DFT results

Within TASK, nitrogen substituting for oxygen together with added hydrogen near the amorphous Al2O3/amorphous InGaZn4O7 interface (z = 6.4 Å into amorphous InGaZn4O7, with z = 0 at interface 1) (remark: one site in one model; shallow levels aren't counted; includes a wider rearrangement of the stack; a more oxidized form may be more stable) is found to have a stable charge state at the a-InGaZn4O7 VBM of 6 e.